First-principles data

With GGA-PBEsol, we obtain for Sr2ZrSnO6 in I4/m (-0.75% biaxial strain in the (100) plane) (remark: doubtful) an electron effective mass of 0.52 m₀.
With GGA-PBEsol, we obtain for AlSbO4 in P3221 an electron effective mass of 0.47 m₀.
With GGA-PBE, we obtain for CdPbTe2 in P3m1 an electron effective mass of 0.33 m₀.
With DFT-LDA, we obtain for Sr2SI2 in Ibam (remark: doubtful: it relaxed to a cell whose proportions differ from the given one's by over 8%) an electron effective mass of 0.52 m₀.
Calculations on BaSrTi2O6 in Pmm2 (+1.6% uniaxial strain along [001]) with r2SCAN meta-GGA yield an electron effective mass of 0.73 m₀.
Calculations on InGa2AlP4 in Cm with TPSS (remark: doubtful) yield an electron effective mass of 0.23 m₀.
Calculations on NaLi2F3 in P2/m with GGA-PBE yield an electron effective mass of 0.73 m₀.
With WC, we obtain for Sr2LaTaO6 in Pmm2 an electron effective mass of 0.50 m₀.
Calculations on GaAl3P3As in Cm (+2% biaxial strain in the (001) plane) with GGA-PBEsol yield an electron effective mass of 0.40 m₀.
With DFT-LDA, we obtain for MgZnSe2 in R3m an electron effective mass of 0.12 m₀.
Calculations on Li2ZnTiH8 in P-1 (-3% uniaxial strain along [001]) with GGA-PBE (remark: doubtful) yield an electron effective mass of 1.59 m₀.
Calculations on Ba2SrSn3O9 in Cmmm with GGA-PBE yield an electron effective mass of 0.16 m₀.